Simulation summary

NaPdPS4 in I4/mcm, no. 140 by DFT-r2SCAN => rms displacement along one axis at 298 K (Na) 0.209 Å, rms displacement along one axis at 298 K (Pd) 0.124 Å, rms displacement along one axis at 298 K (P) 0.124 Å, rms displacement along one axis at 298 K (S) 0.140 Å
ZnFeSn2O6 in P1, no. 1 by r2SCAN+U => energy above hull 42 meV/atom, density 6.51 g/cm³, formation energy with spin-orbit coupling -1.765 eV/atom
dipotassium tetrachlorozincate in Pnma, no. 62 by r2SCAN+rVV10 (remark: has imaginary modes; without LO-TO splitting) => highest zone-center phonon frequency 327 cm-1
Mn2TiTe6 in C2/m, at 300 K by r2SCAN+rVV10 => median speed (heat carriers along the worst direction) 0.94 km/s, median lifetime (heat carriers along the worst direction) 34 ps
BaY2S4 in Pnma, no. 62, 300 K by r2SCAN+rVV10 => lattice thermal conductivity 3.5 W/(m K), isotopically pure lattice thermal conductivity 3.5 W/(m K), lattice thermal conductivity in 100 nm grains 2.3 W/(m K), lattice thermal diffusivity 2.3 mm²/s, isochoric heat capacity 1.51 MJ/(m³ K), heat capacity weighted anharmonic linewidth percent of frequency 1.5
GeBr2F10 in P21/c by r2SCAN+rVV10 => isochoric specific heat at 298 K 0.628 J/(g K)
SrSnP in P4/nmm, no. 129 by DFT-r2SCAN => superconducting temperature at other mu star (0.10) 2.0 K, superconducting temperature at other mu star (0.16) 0.85 K
Cu2B2SeS3 in C2 by DFT-r2SCAN (remark: signs depend on the cell's orientation) => Pockels coefficient (r12) -0.67 pm/V, Pockels coefficient (r52) 0.63 pm/V, Pockels coefficient (r32) 0.61 pm/V, Pockels coefficient (r63) 0.59 pm/V, Pockels coefficient (r61) -0.39 pm/V, Pockels coefficient (r43) 0.33 pm/V
InSeS in P21/c, no. 14, 600 K by r2SCAN+rVV10 => median free path (heat carriers) 15 nm, median speed (heat carriers) 1.7 km/s, median lifetime (heat carriers) 7.8 ps
ordered Mg0.5Zn0.5O in Pmc21, no. 26 by DFT-r2SCAN => largest Pockels coefficient 3.33 pm/V, largest n3r 21.2 pm/V, largest n3r over the permittivity along the field 2.76 pm/V
BaGa4O7 in P63/m, no. 176 by DFT-r2SCAN => mean phonon frequency (Ba) 101 cm-1, mean phonon frequency (Ga) 249 cm-1, mean phonon frequency (O) 458 cm-1
VS2F5 in P1 by r2SCAN+U+rVV10 (remark: has imaginary modes; may be too low, without LO-TO splitting) => highest phonon frequency 785 cm-1
Zn2SiF8 in C2/m, no. 12, 300 K by DFT-r2SCAN => lattice thermal conductivity within one 100 nm grain (a) 2.2 W/(m K), lattice thermal conductivity within one 100 nm grain (b) 4.0 W/(m K), lattice thermal conductivity within one 100 nm grain (c) 3.0 W/(m K)
K3MnCrO8 in R3m, no. 160, electrons as charge carriers by HSE06 + SOC (remark: The electrons are so heavy that they may hop rather than move in bands, which the calculation assumes) => Seebeck coefficient at 300 K (doping 1e+18 per cm³) -823 μV/K, Seebeck coefficient at 300 K (doping 1e+19 per cm³) -625 μV/K, Seebeck coefficient at 300 K (doping 1e+20 per cm³) -426 μV/K, Seebeck coefficient at 300 K (doping 1e+21 per cm³) -225 μV/K
Sn2Sb2Te5 in P-3m1 by HSE06 + SOC => undoped conductivity over relaxation time (a, 300 K) 0.038 ×10¹⁸ per Ω m s, undoped conductivity over relaxation time (a, 600 K) 0.76 ×10¹⁸ per Ω m s, undoped conductivity over relaxation time (a, 900 K) 2.9 ×10¹⁸ per Ω m s, undoped conductivity over relaxation time (c, 300 K) 0.010 ×10¹⁸ per Ω m s, undoped conductivity over relaxation time (c, 600 K) 0.27 ×10¹⁸ per Ω m s, undoped conductivity over relaxation time (c, 900 K) 1.2 ×10¹⁸ per Ω m s
Sr6BiAl(BO3)6 in R-3, no. 148 by DFT-HSE06 => electronic permittivity 3.08, refractive index 1.75, birefringence 0.044, reflectance below the gap 0.075, electronic polarisability 38.6 Å³ per formula unit